compound & case & method & remark & core-level Mg 2p3/2 binding-energy shift (relative to Mg bonded to 10 C in gaseous MgCp2) [eV] \\
\hline
MgO with a hydroxylated (111) face carrying bridging OH at an areal density of 13.1 nm⁻² & Mg atom (in C5H5MgO3; bonded to C, and to 3 O of the surface) of the adsorbed product of the step O-Mg(C5H5)* + O3 → O-Mg(C5H5O3)* (earlier: MgCp2 binds at O-H and loses Cp as CpH), coverage 1.09 per nm² & HSE06 ΔSCF on r²SCAN+rVV10 geometries & not checked against measurements; the product may have lower forms & -4.45 \\